Calculated properties

[r²SCAN+rVV10] clean GaP(110), reaction Al(CH3)3(g) → Al(CH3)2* + CH3* (dissociative adsorption; Al(CH3)2 goes to the P atom and CH3 to the Ga atom) at two bonded surface atoms (bare Ga and bare P), 1.25 nm² cell: TS bond length of the new Al-P bond = 2.35 angstrom, TS bond length of the new C-Ga bond = 2.02 angstrom, TS bond length of the scissile Al-C bond = 2.63 angstrom